DFT results

Within DFT-r2SCAN, a tantalum substitutional on tin in Cr3Si-type Mo3Sn (1 in 8) is found to have an a-axis lattice constant of 5.095 Å, a doped-site bond distance d_avg, averaged over the 12 nearest neighbours of 2.828 Å and a volume change per atom of 0.071 %.
Within GAM, the (010) facet of zirconium monogermanide (ZrGe) (space group Cmcm) (20.1 Å film) (remark: doubtful: it includes the strain energy of another functional's geometry) is found to have a surface energy per unit area of 1.8 J/m^2.
Ta6FeRu (space group C2/m) was studied in r2SCAN+rVV10, where its mean atomic volume equals 16 Å3/atom.
Sr4Pb4SiGe3 (space group Pm) was studied in MACE-MPA-0 (machine-learned potential), where its aggregate shear-wave velocity VS equals 1.270 km/s and its θD from elastic constants equals 137.8 K.
Within DFT-r2SCAN, SnNi2SeS2 (space group C2/m) is found to have a B0 of 54 GPa.
A tin substitutional on aluminum (next to 4 Sb) in In4Al3As2Sb5 (space group Cm) (1 in 9) was studied in mBEEF (remark: doubtful: it includes the strain energy of another functional's geometry), where its ΔE_sub equals 1.2 eV.
The (010) surface of CaHOAt (space group C2/m) (8.3 Å film) was studied in TM, where its electron affinity (EA) equals 2.2 eV.
Within DFT-PBEsol, MgHf2Ni9 (space group P4/mmm) is found to have an a-axis lattice constant of 3.662 Å and a c-axis lattice parameter of 10.89 Å.
Within DFT-HSE06, the (010) facet of ordered RbCl0.2I0.8 (space group Immm) (10.8 Å film) is found to have a calculated Eg of 4.8 eV.
The (110) surface of Ta3Mo2 (space group I4/mmm) (9.1 Å film) was studied in r2SCAN+SOC, where its work function Φ equals 4.7 eV.
Within DFT-r2SCAN, a sulfur substitutional on arsenic (8-fold site) in CsMg4As3 (space group P4/mmm) (1 in 12) is found to have an a-axis lattice constant of 4.466 Å, a c-axis lattice parameter of 10.80 Å, a doped-site bond distance d_avg, averaged over the 8 nearest neighbours of 2.834 Å and a volume change per atom of -0.355 %.
A neutral tellurium antisite on the silicon site in manganese silicon telluride (Mn3Si2Te6) (space group P-31c) (44-atom cell) was studied in HISS (remark: not the ground state), where its calculated ε(lowest unoccupied) − ε(highest occupied) equals 0.043 eV, its total spin moment ms of the cell equals 60 Bohr magnetons and its largest local spin magnetic moment μ_spin equals 4.738 Bohr magnetons.